First-principles data

- zero-bias junction of w-Ga0.67Sc0.33N(0001) with Ta-terminated TaC(111) on both sides, t_FE = 8 cation layers, ordered alloy (minority-cation zigzag chains), B1-TaC strained to match the FE, single domain, abrupt electrode/FE interfaces: HSE06 band edges on the r²SCAN+rVV10 line-up (remark: this method missed its lab check) E_C − E_F at the interface that the polarisation points away from 1.51 eV, electron injection barrier at the electrode to which the polarization points 0.70 eV, hole injection barrier at the electrode from which the polarization points away 2.78 eV, hole SBH at the interface on the head side of the polarization vector 3.59 eV
- short-circuited IrO2(100)/HfO2(001)/IrO2(100) capacitor with O-terminated electrodes and monoclinic P21/c HfO2, 8 cation planes thick, clamped to the polar phase's lattice, twofold axis a along the polar phase's long axis, rutile IrO2 strained to fit the film, abrupt single-domain model: LDA on r²SCAN+rVV10 geometries (remark: the same calculation in HSE06 missed its lab check; the electrode is strained by up to 5.1%; an electrode reconstructed) conduction band offset from the electrode Fermi level, mean of both interfaces 2.17 eV, E_F − E_VBM (mean of both interfaces) 1.78 eV
- ferroelectric o-phase (Pca21) Hf0.5Zr0.5O2 (001) layer between two grounded Ti-terminated TiN (111) contacts, 8 cation planes thick, ordered alloy, rock-salt TiN strained to fit the film, single domain, polarization counted from cubic fluorite, with Sn in place of all the outermost cations at its top interface, polarized toward the top interface: r²SCAN+rVV10 (remark: the same calculation in HSE06 missed its lab check; an interface reacted) E_C − E_F at the interface that the polarisation points away from 1.03 eV, electron injection barrier at the electrode to which the polarization points 1.76 eV, hole injection barrier at the electrode from which the polarization points away 3.62 eV, hole SBH at the interface on the head side of the polarization vector 2.89 eV
- a shorted capacitor of polar (Pca21) HfO2 (001) between LaO-ended LaNiO3(001) electrodes, 8 cation planes thick, cubic perovskite LaNiO3 strained to fit the film, abrupt single-domain model, polarization counted from cubic fluorite: PBEsol in Quantum ESPRESSO on r²SCAN+rVV10 geometries (remark: the same calculation in HSE06 missed its lab check; the electrode is strained by up to 6.6%; an electrode reconstructed) E_C − E_F at the interface that the polarisation points away from 3.03 eV, electron injection barrier at the electrode to which the polarization points 2.72 eV, hole injection barrier at the electrode from which the polarization points away 1.34 eV, hole SBH at the interface on the head side of the polarization vector 1.65 eV